| formula | system | theory | remark | result |
|---|---|---|---|---|
| Hf0.5Zr0.5O2:(V,N) in the polar Pca2₁ phase, 12.5% cation-site V and 6.25% anion-site N | no applied stress, one quasirandom Hf14Zr14V4O60N4 supercell, single-domain homogeneous reversal by way of the T phase (P4_2/nmc) | r2SCAN+rVV10 | not checked against measurements; the tetragonal structure is distorted | switching barrier 70.4 meV per formula unit; energy of the reversed state relative to the start, with the dopants left in place 34.8 meV per formula unit; spontaneous polarization (half the charge switched along c) 37.6 μC/cm² |
| HfO2:(Gd,F) in the polar Pca2₁ phase, 3.12% cation-site Gd and 1.56% anion-site F | 0 GPa, one Hf31GdO63F quasirandom supercell, lowest of the unconstrained ferroelectric switching paths found, 32 formula units | r2SCAN+rVV10 | not checked against measurements | switching barrier 58.4 meV per formula unit |
| wurtzite AlN with Ga on 50% of the cation sites | stress-free, one quasi-random Al24Ga24N48 cell, lowest unconstrained path found for polarization reversal in 48 formula units | LDA | not checked against measurements | switching barrier 108.4 meV per formula unit |
| polar orthorhombic ZrO2 (space group 29) with a cation-site Ce fraction of 6.25% | no applied stress, one quasirandom Zr30Ce2O64 supercell, single-domain homogeneous reversal by way of the T phase (P4_2/nmc) | LDA | not checked against measurements | switching barrier 27.9 meV per formula unit; energy of the reversed state relative to the start, with the dopants left in place 2.6 meV per formula unit; spontaneous polarization (half the charge switched along c) 53.2 μC/cm² |
| wurtzite-structure AlN containing 16.7 at.% beryllium and 16.7 at.% hafnium relative to total cations | 0 GPa, one Al32Be8Hf8N48 quasirandom supercell, lowest of the unconstrained ferroelectric switching paths found, 48 formula units | GGA-PBEsol | not checked against measurements | switching barrier 41.6 meV per formula unit |
| wurtzite-structure AlN containing 8.33 at.% calcium and 8.33 at.% zirconium relative to total cations | 0 GPa, one Al40Ca4Zr4N48 quasirandom supercell, lowest of the unconstrained ferroelectric switching paths found, 48 formula units | GGA-PBEsol | not checked against measurements | switching barrier 68.3 meV per formula unit |
| Sc-doped polar orthorhombic ZrO2 (Pca2₁) with Sc on 6.25% of cation sites and charge-compensating vacancies on 1.56% of O sites | (001) film, biaxial strain ε = -2%, one Zr30Sc2O63 quasirandom cell, lowest-lying unconstrained +P to −P path found, 32 f.u. | LDA | not checked against measurements; the path passes a structure below both polar states | switching barrier 28.5 meV per formula unit |
| Al-doped polar orthorhombic Hf0.5Zr0.5O2 (Pca2₁) with Al on 6.25% of cation sites and charge-compensating vacancies on 1.56% of O sites | (111) film, biaxial strain ε = 0%, one Hf15Zr15Al2O63 quasirandom cell, lowest-lying unconstrained +P to −P path found, 32 f.u. | HSE06 on r2SCAN+rVV10 geometries | not checked against measurements; the saddle is unconfirmed | switching barrier 21.5 meV per formula unit |
| Sc-doped polar orthorhombic Hf0.5Zr0.5O2 (Pca2₁) with Sc on 6.25% of cation sites and charge-compensating vacancies on 1.56% of O sites | no applied stress, one quasirandom Hf15Zr15Sc2O63 supercell, single-domain homogeneous reversal by way of the T phase (P4_2/nmc) | GGA-PBEsol | not checked against measurements | switching barrier 44.9 meV per formula unit; energy of the reversed state relative to the start, with the dopants left in place 5.7 meV per formula unit; spontaneous polarization (half the charge switched along c) 50.7 μC/cm² |
| polar orthorhombic ZrO2 (space group 29) with a cation-site Ge fraction of 6.25% | (111) film, +2% biaxial strain, Zr30Ge2O64 SQS cell, homogeneous polarization switching via Pbcm with O crossing the cation planes | LDA | not checked against measurements; the polar phase is strongly distorted | switching barrier 178.3 meV per formula unit; energy of the reversed state relative to the start, with the dopants left in place 10.5 meV per formula unit; spontaneous polarization (half the charge switched along c) 80.5 μC/cm² |
| polar orthorhombic (space group No. 29) HfO2 co-substituted with Y (6.25% of cation sites) and Ti (3.12% of cation sites) plus compensating O-site vacancies (1.56% of O sites) | no applied stress, one quasirandom Hf29Y2TiO63 supercell, single-domain homogeneous reversal by way of the T phase (P4_2/nmc) | HSE06 on r2SCAN+rVV10 geometries | not checked against measurements; the tetragonal structure is distorted | switching barrier 46.8 meV per formula unit |
| wurtzite GaN with B on 16.7% of the cation sites | (0001) film at -2% biaxial strain, one quasi-random Ga40B8N48 cell, uniform polarization reversal through the layered hexagonal structure | GGA-PBEsol | not checked against measurements | switching barrier 448.2 meV per formula unit; energy of the reversed state relative to the start, with the dopants left in place 4.7 meV per formula unit |
| polar orthorhombic (Pca21) ZrO2 with Te on 6.25% of the cation sites | stress-free, one quasi-random Zr30Te2O64 cell, uniform polarization reversal through the tetragonal structure | r2SCAN+rVV10 | not checked against measurements | switching barrier 60.0 meV per formula unit; energy of the reversed state relative to the start, with the dopants left in place 2.9 meV per formula unit; spontaneous polarization (half the charge switched along c) 49.8 μC/cm² |
| wurtzite AlN with B on 16.7% of the cation sites, with the dopants confined to every second basal plane | stress-free, Al40B8N48 cell, lowest unconstrained path found for polarization reversal in 48 formula units | r2SCAN+rVV10 | not checked against measurements | switching barrier 80.0 meV per formula unit |
| Pb-doped polar orthorhombic HfO2 (Pca2₁) with Pb on 9.38% of cation sites and charge-compensating vacancies on 4.69% of O sites | stress-free, single Hf29Pb3O61 special quasirandom structure, collective polarization reversal through the Pbcm intermediate with oxygen crossing the cation planes | r2SCAN+rVV10 | not checked against measurements | switching barrier 128.4 meV per formula unit; energy of the reversed state relative to the start, with the dopants left in place 0.7 meV per formula unit; spontaneous polarization (half the charge switched along c) 62.8 μC/cm² |
| polar orthorhombic (Pca21) Hf0.5Zr0.5O2 with Mg on 3.12% of the cation sites and compensating vacancies on 1.56% of the O sites | (111) film at 0% biaxial strain, one quasi-random Zr16Hf15MgO63 cell, uniform polarization reversal with the polar and spacer layers swapping roles | r2SCAN+rVV10 | not checked against measurements | switching barrier 57.8 meV per formula unit; energy of the reversed state relative to the start, with the dopants left in place 18.0 meV per formula unit; spontaneous polarization (half the charge switched along c) 50.4 μC/cm²; spontaneous polarization (normal to the film) 29.4 μC/cm² |
| ZrO2, polar orthorhombic phase (Pca21) | (001) film, biaxial strain ε = 0%, uniform switching, tetragonal pathway | LDA | not checked against measurements | switching barrier 42.1 meV per formula unit; spontaneous polarization (half the charge switched along c) 56.4 μC/cm² |
| wurtzite-structure GaN containing 16.7 at.% calcium and 16.7 at.% zirconium relative to total cations | 0 GPa, one Ga32Ca8Zr8N48 quasirandom supercell, lowest of the unconstrained ferroelectric switching paths found, 48 formula units | LDA | not checked against measurements | switching barrier 67.6 meV per formula unit |
| Mg-doped polar orthorhombic ZrO2 (Pca2₁) with Mg on 3.12% of cation sites and charge-compensating vacancies on 1.56% of O sites | (111) film, -2% biaxial strain, Zr31MgO63 SQS cell, homogeneous polarization switching via Pbcm with O crossing the cation planes | r2SCAN+rVV10 | not checked against measurements | switching barrier 111.5 meV per formula unit; energy of the reversed state relative to the start, with the dopants left in place 0.1 meV per formula unit; spontaneous polarization (half the charge switched along c) 64.1 μC/cm²; spontaneous polarization (normal to the film) 38.3 μC/cm² |
| polar orthorhombic (Pca21) ZrO2 with Ce on 6.25% of the cation sites | (111) film at -2% biaxial strain, one quasi-random Zr30Ce2O64 cell, lowest unconstrained path found for polarization reversal in 32 formula units | GGA-PBEsol | not checked against measurements | switching barrier 14.6 meV per formula unit |
| wz-Al0.75Sc0.25N with a cation-site Ga concentration of 16.7% | (0001) layer under equibiaxial strain of +3%, one Al28Sc12Ga8N48 special quasi-random cell, domain-wall-free polarity inversion through the h-BN-like layered structure | r²SCAN | not checked against measurements | switching barrier 162.4 meV per formula unit; energy of the reversed state relative to the start, with the dopants left in place 4.3 meV per formula unit |
| wz-Al0.83Sc0.17N with a cation-site Lu concentration of 12.5% | cell relaxed to zero stress, single Al34Sc8Lu6N48 SQS, all units switched together via the layered hexagonal phase | r²SCAN | not checked against measurements | switching barrier 135.3 meV per formula unit; energy of the reversed state relative to the start, with the dopants left in place -0.3 meV per formula unit; spontaneous polarization (half the charge switched along c) 112.4 μC/cm² |
| polar o-HfO2 co-doped on the cation sublattice with Y (3.12%) and Ta (3.12%) | no applied stress, one quasirandom Hf30YTaO64 supercell, single-domain homogeneous reversal by way of the T phase (P4_2/nmc) | r²SCAN | not checked against measurements | switching barrier 76.4 meV per formula unit; energy of the reversed state relative to the start, with the dopants left in place -1.6 meV per formula unit; spontaneous polarization (half the charge switched along c) 51.7 μC/cm² |
| polar orthorhombic Hf0.5Zr0.5O2 (space group 29) with a cation-site Si fraction of 6.25% | (001) epitaxial film, biaxial strain of -3%, alloy modelled by one Hf15Zr15Si2O64 SQS, spatially uniform switching where the spacer layers turn polar and the polar layers turn into spacers | r²SCAN | not checked against measurements | switching barrier 68.9 meV per formula unit; energy of the reversed state relative to the start, with the dopants left in place 3.0 meV per formula unit; spontaneous polarization (half the charge switched along c) 54.9 μC/cm² |